First-principles data

Calculations on Pt₉Zn₂Sn (P4/mmm, #123) with r²SCAN yield a field gradient Vzz (Zn) of -0.07 ×10²¹ V/m², a field gradient's asymmetry (Zn) of 0.00, a quadrupole coupling size (Zn) of 0.215 MHz, a highest NQR line (Zn) of 0.064 MHz, a field gradient Vzz (Sn) of 2.62 ×10²¹ V/m² and a field gradient's asymmetry (Sn) of 0.00. Calculations on BaTi₃Bi₄ (Fmmm, #69) with r2SCAN+rVV10 yield a unscreened plasma energy of free electrons of 2.30 eV, a least unscreened plasma energy over polarisations of 0.50 eV, a lowest plasmon of 13.05 eV, a plasmonic quality −ε1/ε2 at 633 nm of 0.00, a sunlight absorbed by an opaque piece of 48 % and a daylight through a 10 nm film of 29 %.